Within optB88-vdW, cubic Pd<sub>3</sub>HgC in Pm-3m, cubic is found to have a density of states within about 0.2 eV of the Fermi level of 0.697 states/eV per atom.
Within PBEsol, tetragonal Re<sub>3</sub>Mn<sub>3</sub>In<sub>2</sub>C<sub>2</sub> in P-4m2, tetragonal (-4.5% isotropic strain within the (001) plane) (remark: not the ground state) is found to have a density of states within about 0.2 eV of the Fermi level of 0.838 states/eV per atom, a spin polarisation near the Fermi level of 0.04 %, a largest spin moment on one atom of 1.781 μB, an energy relative to the unstrained cell of 96.42 meV/atom and a mean in-plane stress, positive in tension of -28.11 GPa.
Within PBEsol, Ga2NP in P3m1 (-1.2% biaxial strain in the (0001) plane) is found to have a density of states within about 0.2 eV of the Fermi level of 0.086 states/eV per atom, an energy relative to the unstrained cell of 3.394 meV/atom and a mean in-plane stress, positive in tension of -2.907 GPa.
trigonal Ge<sub>5</sub>C<sub>3</sub> in P3m1, trigonal was studied in rSCAN, where its density of states within about 0.2 eV of the Fermi level equals 0.258 states/eV per atom.
Within LDA, InAlO3 in Pm-3m (on the lattice of LaAlO3) is found to have a density of states within about 0.2 eV of the Fermi level of 0.316 states/eV per atom.
Within LDA (VWN), CuTlF4 in R-3m is found to have a density of states within about 0.2 eV of the Fermi level of 0.770 states/eV per atom and a largest spin moment on one atom of 0.000 μB.
monoclinic Mn<sub>3</sub>Ni<sub>3</sub>Sn<sub>2</sub> in Pm, monoclinic (+2.4% [100] uniaxial strain) was studied in r²SCAN, where its density of states within about 0.2 eV of the Fermi level equals 0.506 states/eV per atom, its spin polarisation near the Fermi level equals -9.30 % and its largest spin moment on one atom equals 3.783 μB.
Within r²SCAN, A15 Nb<sub>3</sub>Sn in Pm-3n, cubic is found to have a density of states within about 0.2 eV of the Fermi level of 1.387 states/eV per atom.
cubic La<sub>2</sub>MnTiO<sub>6</sub> in Fm-3m, cubic was studied in PBEsol, where its density of states within about 0.2 eV of the Fermi level equals 0.294 states/eV per atom and its spin polarisation near the Fermi level equals -95.84 %.
rhombohedral SnZnO<sub>2</sub> in R-3m, rhombohedral (pressurized to 12 GPa) was studied in r²SCAN, where its density of states within about 0.2 eV of the Fermi level equals 0.119 states/eV per atom.
Within PBE, SrLuAl4Ge4 in P2/m (+1.6% biaxial strain in the (001) plane) is found to have a density of states within about 0.2 eV of the Fermi level of 0.235 states/eV per atom and a mean in-plane stress, positive in tension of 1.791 GPa.
Experimentally, BiFeO3 (R3c) has an ordered moment of 3.75 μB (R3c, for Fe). rhombohedral BiFeO<sub>3</sub> in R3c, rhombohedral was studied in revPBE (remark: not the ground state), where its density of states within about 0.2 eV of the Fermi level equals 0.596 states/eV per atom, its spin polarisation near the Fermi level equals -58.73 % and its largest spin moment on one atom equals 3.306 μB.